First-principles data

Calculations on neutral Cu on the Ti site (Cu<sub>Ti</sub>) in TiRhCu in I4mm (vs. pure elements, 27 atoms/cell) with MACE-MPA-0 (machine-learned potential) yield an E<sub>f</sub> of 1.56 eV.
With DFT (r2SCAN), we obtain for a neutral S-on-Ge antisite (site 3 of 5) in SnGe5SSe5 in Pm (24-atom cell, from the pure elements) an E<sub>f</sub> of 1.34 eV.
Calculations on a neutral O vacancy in La6In2NO in Fm-3m (40-atom cell, from the pure elements) with DFT (r2SCAN) yield an E<sub>f</sub> of 7.10 eV.
With hybrid DFT (HSE06), we obtain for a neutral La vacancy defect (Vac<sub>La</sub>) (site 1 of 2) in La<sub>5</sub>AlSe<sub>8</sub> in I-4 (vs. pure elements, 28 atoms/cell) (remark: doubtful: it includes the strain energy of another functional's geometry) an E<sub>f</sub> of 4.18 eV.
With DFT (r2SCAN), we obtain for a neutral Cu-on-Zr antisite in CuMnZrS4 in Imma (28-atom cell, from the pure elements) an E<sub>f</sub> of 5.43 eV.
Calculations on a neutral V-on-W antisite in VW in Fd-3m (32-atom cell, V-rich) with hybrid DFT (HSE06) (remark: doubtful: it includes the strain energy of another functional's geometry) yield an E<sub>f</sub> of 0.12 eV.
Calculations on neutral Ga on the Ni site (Ga<sub>Ni</sub>) (site 2 of 3) in La<sub>2</sub>Ni<sub>4</sub>GaSi<sub>3</sub> in P-4m2 (vs. pure elements, 30 atoms/cell) with SevenNet-l3i5 (machine-learned potential) yield an E<sub>f</sub> of 0.26 eV.
Calculations on a neutral S vacancy defect (Vac<sub>S</sub>) in Cd<sub>2</sub>Hg<sub>2</sub>SSe<sub>3</sub> in P3m1 (vs. pure elements, 32 atoms/cell) with DFT (r2SCAN) yield an E<sub>f</sub> of 1.60 eV.
With DFT (LDA), we obtain for a neutral Se vacancy defect (Vac<sub>Se</sub>) (site 2 of 5) in In<sub>7</sub>GaSe<sub>5</sub>S<sub>3</sub> in P3m1 (vs. pure elements, 48 atoms/cell) (remark: doubtful: it includes the strain energy of another functional's geometry) an E<sub>f</sub> of 2.20 eV.
With r2SCAN+rVV10, we obtain for neutral Ga on the Sb site (Ga<sub>Sb</sub>) (site 4 of 5) in In<sub>4</sub>Ga<sub>2</sub>AsSb<sub>5</sub> in P3m1 (vs. pure elements, 36 atoms/cell) (remark: doubtful) an E<sub>f</sub> of 1.21 eV.
With hybrid DFT (HSE06), we obtain for a neutral Se vacancy (site 3 of 5) in MgZn6Se5Te2 in R3m (42-atom cell, from the pure elements) (remark: doubtful: it includes the strain energy of another functional's geometry) an E<sub>f</sub> of 3.95 eV.
With PET-OMat-S (machine-learned potential), we obtain for a neutral Co vacancy defect (Vac<sub>Co</sub>) (4-fold site) in La<sub>2</sub>Co<sub>3</sub>PtAs<sub>4</sub> in P-4m2 (vs. pure elements, 30 atoms/cell) an E<sub>f</sub> of -0.10 eV.
With PET-MAD-S 1.6 (machine-learned potential), we obtain for neutral Ga on the Ag site (Ga<sub>Ag</sub>) in Sc<sub>4</sub>Au<sub>2</sub>AgGa in R-3m (vs. pure elements, 32 atoms/cell) an E<sub>f</sub> of -0.66 eV.
With DFT (r2SCAN), we obtain for a neutral Cd vacancy defect (Vac<sub>Cd</sub>) (site 3 of 4) in Cd<sub>4</sub>S<sub>3</sub>Se in P3m1 (vs. pure elements, 32 atoms/cell) an E<sub>f</sub> of 4.31 eV.
With OFR2, we obtain for a neutral F vacancy defect (Vac<sub>F</sub>) in LiTcF<sub>6</sub> in Fm-3m (vs. pure elements, 32 atoms/cell) (remark: doubtful: it includes the strain energy of another functional's geometry) an E<sub>f</sub> of 3.93 eV.
Calculations on neutral Bi on the Ag site (Bi<sub>Ag</sub>) (site 2 of 2) in LiAg<sub>2</sub>BiCl<sub>6</sub> in R3 (vs. pure elements, 30 atoms/cell) with mBEEF (remark: doubtful: it includes the strain energy of another functional's geometry) yield an E<sub>f</sub> of 1.24 eV.
Calculations on neutral Ga on the Al site (Ga<sub>Al</sub>) in La<sub>5</sub>Ga<sub>4</sub>Al in P4/mmm (vs. pure elements, 40 atoms/cell) with DFT-PBEsol yield an E<sub>f</sub> of -0.43 eV.
Calculations on a neutral Ir vacancy defect (Vac<sub>Ir</sub>) (site 2 of 3) in Sr<sub>2</sub>Ir<sub>4</sub>ZnSn<sub>3</sub> in P-4m2 (vs. pure elements, 30 atoms/cell) with DFT-PBEsol yield an E<sub>f</sub> of 0.64 eV.
With HSE06+D3(BJ), we obtain for a neutral Zr vacancy defect (Vac<sub>Zr</sub>) in ZrNbTe<sub>4</sub> in C2/m (vs. pure elements, 36 atoms/cell) (remark: doubtful: it includes the strain energy of another functional's geometry) an E<sub>f</sub> of 4.46 eV.
With hybrid DFT (HSE06), we obtain for a neutral Te vacancy (site 2 of 3) in MgZn5S3Te3 in P3m1 (36-atom cell, from the pure elements) (remark: doubtful: it includes the strain energy of another functional's geometry) an E<sub>f</sub> of 2.87 eV.
With DFT (LDA), we obtain for a neutral Ta self-interstitial (Ta<sub>i</sub>) in Ta<sub>3</sub>TiC<sub>2</sub>Sn<sub>2</sub> in P3m1 (vs. pure elements, 32 atoms/cell) (remark: doubtful: it includes the strain energy of another functional's geometry) an E<sub>f</sub> of 5.74 eV.
Calculations on a neutral P-on-As antisite (site 1 of 5) in InGa6P2As5 in Imm2 (28-atom cell, from the pure elements) with SevenNet-l3i5+D3(BJ) (machine-learned potential) yield an E<sub>f</sub> of -0.15 eV.
Calculations on a neutral N interstitial in Ir5Co4 in I4/mmm (27-atom cell, from the pure elements) with MACE-MPA-0 (machine-learned potential) (remark: not the ground state) yield an E<sub>f</sub> of 1.02 eV.
Calculations on a neutral Y self-interstitial (Y<sub>i</sub>) in Y<sub>3</sub>Si<sub>4</sub> in Cmcm (28-atom cell, Si-rich growth conditions) with DFT (r2SCAN) yield an E<sub>f</sub> of 4.25 eV.